Calculated properties

RPBE run on adsorbed Fe cluster of size n = 6 on Co(0001), lowest-energy 3D or upright configuration finished: shortest Fe-Fe distance within the cluster = 2.40 Å, shortest distance to a surface Co atom = 2.32 Å, net Bader charge on the cluster = 0.70 e, net Hirshfeld spin moment on the cluster = 18.6 μB, adhesion energy against the free cluster frozen in this shape (positive if bound) = 10.74 eV
r2SCAN+rVV10 run on Fe_5 on β-Si₃N₄(10-10) (4.5 NH₂ nm⁻² and 4.5 NH nm⁻²), lowest-energy 3D or upright configuration finished: shortest Fe-Fe distance within the cluster = 2.33 Å, shortest distance to a surface N atom = 2.11 Å, net Bader charge on the cluster = 0.12 e, net Hirshfeld spin moment on the cluster = 15.7 μB, adhesion energy against the free cluster frozen in this shape (positive if bound) = 3.07 eV